hybrid DFT (HSE06) predicts that LaAg2Pt3 (space group Cmmm) (in the unit cell of LaRh2Pt3) has a density of states N(E) averaged over approximately E_F ± 0.2 eV of 0.333 states/eV per atom.